Calculated properties

compound	symmetry	system	method	E_vac − EF [eV]	lab value
(321)-oriented bcc iron surface	-	-	r²SCAN+rVV10	4.35	Fe (α, Im-3m): work function 4.5 eV (polycrystal, Richardson value with fitted prefactor, thermionic emission)
Li2La2Si3	Cmcm	(111) surface	r²SCAN	2.80	-
Sm3NiSi2	Pnma	(101) surface	r²SCAN	2.81	-
(21-30)-oriented rhombohedral MoV6 surface	R-3, No. 148	-	r²SCAN	3.97	-
(107)-oriented tetragonal VNb8 surface	I4/mmm, No. 139	-	r²SCAN	4.27	-
(102)-oriented tetragonal Zr2BiO2 surface	I4/mmm, No. 139	-	r²SCAN+rVV10	3.69	-
Rb12Au6O	R-3	(10-10) surface	r²SCAN+rVV10	2.04	-
(110)-oriented tetragonal RuTi5 surface	P4/mmm, No. 123	-	r²SCAN	4.20	-